## GaN (P63mc) with Hf on 1.39% of the Ga sites (6.1×10²⁰ cm⁻³), periodic array of neutral dopants, at the undoped r2SCAN lattice, no spin-orbit coupling
r2SCAN results
remark: not checked against measurements
centroid of the Hf d resonance in the conduction band with respect to the VBM: 4.49 eV
lower edge of the resonant Hf d level in the CB with respect to the VBM: 4.30 eV
top of the Hf d states in the conduction band, measured from the valence band maximum: 4.74 eV
occupancy of the Hf d level in the conduction band: 0.0 %
Hf contribution to the Hf d-derived level in the conduction band: 43 %

## rutile GeO2 (P42/mnm) with Hf on 4.17% of the Ge sites (1.5×10²¹ cm⁻³), periodic array of neutral dopants, at the undoped r2SCAN lattice, no spin-orbit coupling
r2SCAN results
remark: not checked against measurements
centroid of the Hf d resonance in the conduction band with respect to the VBM: 4.81 eV
lower edge of the resonant Hf d level in the CB with respect to the VBM: 4.52 eV
top of the Hf d states in the conduction band, measured from the valence band maximum: 4.93 eV
occupancy of the Hf d level in the conduction band: 0.0 %
Hf contribution to the Hf d-derived level in the conduction band: 50 %